DFT results

Formula & Symmetry & System & Theory & Result \\
\hline
Pt$_2$TaS$_3$Se$_3$ & P3m1 & neutral antisite sulfur on the selenium sublattice (site 2 of 3), 36-atom cell, μ$_i$ = μ$_i$(pure element) & r2SCAN+D3(BJ) & formation energy E$_f$ -0.4 eV \\
VNbO$_5$ & P2$_1$/m & (010) surface, film 3.7 angstroms in thickness & HISS & electron affinity χ 4.2 eV \\